First-principles data

At the hybrid DFT (HSE06) level, Al on Hf's site next to Sn on Hf's site in monoclinic HfO2 (P21/c) (charge 0, spin 1/2, about C1 symmetry, nucleus: O with 1 Al at 2.11 Å, 1 Hf at 2.28 Å and 1 Sn at 2.28 Å, with the most spin) (remark: a lower, rearranged state exists) shows a l = 1 component of the spin population in the atom's PAW sphere of 0.699 electrons. At the hybrid DFT (HSE06) level, a complex of substitutional Hf on the Ga site and substitutional Zn on the Ga site in beta-Ga₂O₃ (No. 12) (charge +1, spin 1/2, on the Ga site with 4 O at a mean 1.84 Å and the Ga site with 6 O at a mean 2.00 Å, about C1 symmetry, nucleus: O with 3 Ga at 1.87 to 2.03 Å, 2.38 Å from the atom with the most spin) shows a l = 1 component of the spin population in the atom's PAW sphere of 0.225 electrons. At the hybrid DFT (HSE06) level, C on Al's site next to Mg on Al's site in α-Al2O3 (R-3c) (charge +3, spin 3/2, about C1 symmetry, nucleus: O with 4 Al at 1.88 to 2.07 Å, 4.46 Å from the atom with the most spin) (remark: the ground state is unsure) shows a l = 1 component of the spin population in the atom's PAW sphere of 0.200 electrons. At the hybrid DFT (HSE06) level, N on O's site next to Y on Ti's site in anatase TiO2 (I41/amd) (charge +1, spin 1/2, about Cs symmetry, nucleus: Ti with 5 O at 1.84 to 2.12 Å and 1 N at 1.98 Å, 1.98 Å from the atom with the most spin) shows a l = 1 component of the spin population in the atom's PAW sphere of -0.002 electrons and an atomic d spin population ρd (PAW sphere) of -0.025 electrons. According to hybrid DFT (HSE06), C on O's site next to Sc on Zr's site in monoclinic ZrO2 (P21/c) (charge 0, spin 1/2, on the O site with 3 Zr at a mean 2.09 Å, about C1 symmetry, nucleus: O with 3 Zr at 2.15 to 2.25 Å and 1 Sc at 2.21 Å, 2.66 Å from the atom with the most spin) (remark: this charge is never the stable one) has a l = 1 component of the spin population in the atom's PAW sphere of 0.029 electrons. At the hybrid DFT (HSE06) level, substitutional Mn on the Hf site in ordered Hf₀.₅Zr₀.₅O₂ (No. 7) (polar orthorhombic phase, Hf and Zr in alternate (001) planes, charge 0, spin 3/2, about C1 symmetry, nucleus: O with 1 Mn at 1.90 Å, 1 Hf at 2.07 Å and 1 Zr at 2.21 Å, 1.9 Å from the atom with the most spin) shows a l = 1 component of the spin population in the atom's PAW sphere of -0.038 electrons. According to hybrid DFT (HSE06), Mn on La's site in hexagonal La2O3 (P-3m1) (charge +2, spin 1, about C3v symmetry, nucleus: O with 1 Mn at 1.68 Å and 3 La at 2.72 to 2.85 Å, 1.68 Å from the atom with the most spin, mean of 3 alike) has a l = 1 component of the spin population in the atom's PAW sphere of 0.017 electrons. According to hybrid DFT (HSE06), a complex of substitutional Si on the Al site and a missing N atom in wurtzite AlN (No. 186) (charge +1, spin 1/2, about Cs symmetry, nucleus: N with 1 Si at 1.79 Å and 3 Al at 1.92 to 1.95 Å, 1.79 Å from the atom with the most spin, mean of 2 alike) has a l = 1 component of the spin population in the atom's PAW sphere of 0.025 electrons. At the hybrid DFT (HSE06) level, Si on B's site next to interstitial H in BN (F-43m) (charge +1, spin 1/2, about C3v symmetry, nucleus: N with 3 B at 1.57 Å and 1 Si at 1.70 Å, 3.32 Å from the atom with the most spin) (remark: this charge is never the stable one) shows a l = 1 component of the spin population in the atom's PAW sphere of 0.003 electrons. At the hybrid DFT (HSE06) level, a complex of substitutional Li on the Ga site and a F interstitial in wurtzite GaN (charge -2, spin 1/2, about Cs symmetry, nucleus: N with 3 Ga at 1.88 to 1.93 Å, with the most spin) shows a l = 1 component of the spin population in the atom's PAW sphere of 0.547 electrons. At the hybrid DFT (HSE06) level, Ga on Zn's site next to N on O's site in wurtzite ZnO (P63mc) (charge +1, spin 1/2, about Cs symmetry, nucleus: O with 4 Zn at 1.97 to 1.99 Å, 3.13 Å from the atom with the most spin, mean of 2 alike) shows a l = 1 component of the spin population in the atom's PAW sphere of 0.034 electrons. According to hybrid DFT (HSE06), a complex of substitutional Ga on the Si site and substitutional Zr on the Si site in low quartz (SiO₂) (charge 0, spin 1/2, about C1 symmetry, nucleus: O with 1 Ga at 1.93 Å and 1 Zr at 2.05 Å, with the most spin) (remark: HSE06, which gave the structure, may spread the hole too far) has a l = 1 component of the spin population in the atom's PAW sphere of 0.637 electrons. According to hybrid DFT (HSE06), Ge on Y's site next to Ge on Y's site in cubic Y2O3 (Ia-3) (charge -1, spin 1/2, on the Y site with 6 O at a mean 2.28 Å and the Y site with 6 O at a mean 2.28 Å, about C1 symmetry, nucleus: O with 1 Ge at 1.87 Å and 3 Y at 2.36 to 2.45 Å, 1.87 Å from the atom with the most spin) (remark: this charge is never the stable one) has a l = 1 component of the spin population in the atom's PAW sphere of 0.084 electrons. According to hybrid DFT (HSE06), substitutional Cd on the In site in bixbyite In₂O₃ (No. 206) (charge +1, spin 1, on the In site with 6 O at a mean 2.19 Å, about C2 symmetry, nucleus: O with 3 In at 2.19 to 2.29 Å and 1 Cd at 2.36 Å, with the most spin, mean of 2 alike) (remark: a lower, rearranged state exists) has a l = 1 component of the spin population in the atom's PAW sphere of 0.531 electrons. According to hybrid DFT (HSE06), Hf on Ge's site next to P on Ge's site in alpha-quartz GeO2 (P3121) (charge 0, spin 1/2, about C1 symmetry, nucleus: O with 1 P at 1.53 Å and 1 Hf at 2.23 Å, 2.63 Å from the atom with the most spin) (remark: this charge is never the stable one) has a l = 1 component of the spin population in the atom's PAW sphere of 0.050 electrons. According to hybrid DFT (HSE06), a complex of substitutional B on the Si site and substitutional Mg on the Si site in beta-Si₃N₄ (No. 176) (charge 0, spin 1/2, about C1 symmetry, nucleus: N with 1 N at 1.44 Å, 1 Si at 1.85 Å and 1 Mg at 2.06 Å, with the most spin) has a l = 1 component of the spin population in the atom's PAW sphere of 0.508 electrons. According to hybrid DFT (HSE06), a complex of substitutional N on the O site and a missing O atom in periclase (MgO) (charge +2, spin 1/2, about C2 symmetry, nucleus: O with 6 Mg at 2.09 to 2.12 Å, 3.02 Å from the atom with the most spin, mean of 2 alike) has a l = 1 component of the spin population in the atom's PAW sphere of 0.015 electrons. At the hybrid DFT (HSE06) level, a complex of substitutional Al on the Si site and substitutional P on the Si site in sinoite (Si₂N₂O) (charge +1, spin 1/2, about C1 symmetry, nucleus: N with 2 Si at 1.69 to 1.71 Å and 1 Al at 1.80 Å, 2.88 Å from the atom with the most spin) shows a l = 1 component of the spin population in the atom's PAW sphere of 0.046 electrons. According to hybrid DFT (HSE06), P on Si's site next to Si on Hf's site in HfSiO4 (I41/amd) (charge 0, spin 1/2, about C1 symmetry, nucleus: O with 1 Si at 1.62 Å and 1 Hf at 2.18 Å, 2.3 Å from the atom with the most spin) has a l = 1 component of the spin population in the atom's PAW sphere of 0.045 electrons. At the hybrid DFT (HSE06) level, a complex of substitutional N on the O site and substitutional Y on the Zr site in zircon-type ZrSiO₄ (charge 0, spin 1, about Cs symmetry, nucleus: N with 1 Si at 1.78 Å, 1 Zr at 2.26 Å and 1 Y at 2.69 Å, part of the defect and with the most spin) shows a l = 1 component of the spin population in the atom's PAW sphere of 1.109 electrons. According to hybrid DFT (HSE06), Al on Sn's site next to F on O's site in rutile SnO2 (P42/mnm) (charge +1, spin 1/2, about Cs symmetry, nucleus: O with 1 Al at 2.04 Å and 2 Sn at 2.24 Å, with the most spin) has a l = 1 component of the spin population in the atom's PAW sphere of 0.698 electrons.